First-principles data

Q: What does r2SCAN give for vacancy-trapped carbon in Ru (ruthenium) [P63/mmc] (C coordinated by 5 Ru)?
A: The nearest C–Ru separation is 1.98 Å and the d(C–V_Ru) with the vacancy at the nearest ideal Ru site is 1.57 Å.